Simulation summary

Ti on Ge's site in alpha-quartz GeO2 [P3121] (charge +1, spin 1/2, about C1 symmetry, nucleus: Ge with 4 O at 1.71 to 1.85 Å, 1.85 Å from the atom with the most spin) was studied in DFT-HSE06 (remark: a lower, rearranged state exists), where its germanium-73 quadrupole coupling constant (QCC) equals -61.5 MHz, its η equals 0.13, its integrated spin magnetization in the atom's Voronoi volume equals -0.009 electrons, its s contribution to the site's PAW-sphere spin magnetisation equals -0.004 electrons, its PAW-sphere p spin population of the atom equals -0.012 electrons and its integrated d spin density inside the atomic PAW sphere equals 0.001 electrons.